Computed values

Q: What does DFT-r2SCAN give for SrAl2Sn2 (I4/mmm)?
A: The V$_{zz}$ at the Sr nucleus is -1.07 ×10²¹ V/m², the electric field gradient asymmetry η at the strontium nucleus is 0.00, the Sr NQCC (absolute value) is 7.88 MHz, the highest pure quadrupole resonance frequency of strontium is 1.31 MHz, the V$_{zz}$ at the Al nucleus is -2.22 ×10²¹ V/m² and the electric field gradient asymmetry η at the aluminum nucleus is 0.00.